Calculated properties

Within r2SCAN molecular dynamics, the recoil ejection of O from the surface of bare (-111)-oriented monoclinic HfO2 surface (individual trajectory of oxygen recoiling perpendicularly outward from 1.94 Å below the slab's highest atom, initial kinetic energy 13.7 eV, 4 O–Hf bonds to the surface, 0 K, 1.31 nm² cell) is found to have a peak magnitude of the restoring force acting on the O recoil of 5.36 eV/Å, a vertical distance risen by O at the point of strongest force of 1.78 angstrom, an ejection angle from the surface normal as the O clears the surface of 28 °, a surface-parallel component of the O kinetic energy at escape of 0.33 eV, an E_kin of the slab at the instant the ejected O clears the surface of 1.68 eV and a max atomic displacement (slab atoms, at the time of O escape) of 0.31 angstrom. The C–Mo complex (C(S)–Mo(W)) in 2H-WS2 (2H polytype, at the measured lattice, charge 0, Cs symmetry, local vibrational mode: the 2nd highest of 5) was studied in GGA-PBEsol, where its ω_harm equals 635 cm⁻¹. Within rev-vdW-DF2, the decomposition of adsorbed SiCl4 to adsorbed SiCl3 and adsorbed Cl on silicon-terminated Mo3Si(110) with 5.9 preadsorbed silicon atoms per square nanometer (1.35 nm² of surface per periodic cell) (remark: not checked against measurements) is found to have a ΔE_rxn (species adsorbed separately) of -0.06 eV. Ru(c-CH2CHCHCHCHCH)(CO)3* → Ru(CO)3* + c-CH2CHCHCHCHCH* on Ru(10-11) was studied in harmonic transition-state theory on r2SCAN+rVV10//rev-vdW-DF2 (remark: the same calculation in rev-vdW-DF2 missed its lab check on barriers; an adsorbate's ring lies on the surface, and has nearly left its metal; the barrier may be too low, as DFT didn't follow the whole path; the barrier may be far too high, as the path may not begin at the reactant's lowest pose), where its log10 of the forward rate constant in s⁻¹ at 200 °C equals 7.0, its log10 of the forward rate constant in s⁻¹ at 300 °C equals 8.1 and its log10 of the forward rate constant in s⁻¹ at 400 °C equals 8.9. the polar Pca2₁ phase of Hf0.5Zr0.5O2 with 6.25 cat.% Lu and compensating vacancies on 1.56% of O sites (0% biaxially strained (001) film, disorder represented by a single Hf15Zr15Lu2O63 SQS, concerted polarization flip along the tetragonal pathway) was studied in HSE06 on r2SCAN+rVV10 geometries (remark: not checked against measurements), where its energy barrier for polarization reversal equals 45.5 meV per formula unit. Within rev-vdW-DF2, the band of the antisymmetric Si-C stretch of CH3 bonded to Si (mixed with the rock of CH3 bonded to Si; 2 modes per cell) at the reacting site after the step Si-H* + SiMe3(NMe2) → Si-SiMe3* + HNMe2 on hydrogen-covered (100) face of Si0.5Ge0.5 (2×1 phase, one H bound to each dimer atom) (cell covering 1.2 square nanometres) (remark: one random arrangement of the alloy; the product may have lower forms) is found to have an intensity-weighted band center in the harmonic approximation of 677 cm⁻¹. The band of the bend of OH bonded to Hf (the higher in wavenumber of 2 such; one mode per cell) at the reacting site before the step O-HfCl(OH)2* + H2O → O-Hf(OH)3* + HCl (earlier: HfCl4 binds at O-H and loses Cl as HCl, then H2O replaces the grafted group's Cl with OH, releasing HCl (twice)) on α-cristobalite SiO2(101) with a single-silanol density of 4.9 nm⁻² (cell covering 1.6 square nanometres) was studied in GGA-PBEsol (remark: not checked against measurements; less sure, as it couples to atoms that were held; rough, from few k-points), where its sum of the two in-plane components of the infrared intensity per cell equals 180 km/mol. Within ωB97M-V/SMD//B3LYP-D4, the second intermediate in the aqueous cleavage of the Hf-N bond of HfF3-NH2 (a cluster model of the oxidised surface of a nitride of Hf) by H2O2 (keeping its O-O bond) (3 further explicit waters, etchant at 1 mol/L, a path on which the metal first binds the new group; at this point: with the bond whole and a new group other than water on the metal) is found to have a Hf–N(leaving group) Wiberg bond index of 0.36, an IAO net charge q(Hf) of the central atom of 1.80 e and an IAO charge on the leaving N of -0.79 e. Within LAK ΔSCF on r2SCAN geometries, an O atom (neighbours Zn at 1.98 Å (which has 5 O), In at 2.13 Å (6 O), In at 2.20 Å (4 O), In at 2.23 Å (6 O); 3.9 Å from the defect) at an O vacancy holding one H (charge -1; as H on metal; the missing O was bonded to 4 In; nearest metals In at 1.8 Å, In at 1.9 Å, In at 2.1 Å, In at 2.8 Å and Ga at 3.7 Å) in amorphous In-Ga-Zn-O (In:Ga:Zn = 5:1:3) (remark: not checked against measurements; a learned potential made the glass; it may ionize in a larger cell; metals trap two of the electrons, and in HSE06 such forms are almost never as stable as charge +1; without the cell's charged background, about 0.2 eV higher per unit of positive charge) is found to have a ΔBE(O 1s) relative to the O mean in the defect-free film of -0.40 eV. An ordered monolayer of the phosphonic acid C10H6F17O3P (R-PO(OH)2 → RPO3H* + H*, R = 1H,1H,2H,2H-perfluorodecyl, H* on a surface anion) on bare β-Ga2O3(010) (2.91 molecules per nm², 2 per cell) was studied in optB88-vdW on rev-vdW-DF2 geometries (remark: not checked against measurements; the uncoated surface has a lower, rebuilt form; protons moved, so the layer isn't quite the equation's product; includes a rearrangement of the surface), where its grafting energy per molecule from the vapour onto the ungrafted surface (favourable when negative) equals -5.00 eV. Within LAK on r2SCAN geometries, an O atom (neighbours Ga at 1.83 Å (which has 4 O), Zn at 1.91 Å (3 O), Ga at 1.99 Å (5 O); 2.87 Å from the defect) at an O vacancy holding one H (charge +1; as H on metal; the missing O was bonded to 2 Ga and 1 Zn; nearest metals Ga at 2.0 Å, Ga at 2.0 Å, Zn at 2.6 Å, Ga at 3.1 Å and Ga at 3.3 Å) in amorphous GaZnO_x (Ga/Zn = 5/1) (remark: such values missed their lab check; a learned potential made the glass) is found to have a ¹⁷O quadrupolar coupling constant C_Q of 5.54 MHz and a quadrupolar asymmetry of 0.26. CuSbP2S6 monolayer, CuInP2S6 structure type (antipolar stripe order, every second row of cells reversed, lattice of the polar phase) was studied in r²SCAN (remark: not checked against measurements), where its total energy minus that of the polar form equals -0.6 meV per 10-atom cell.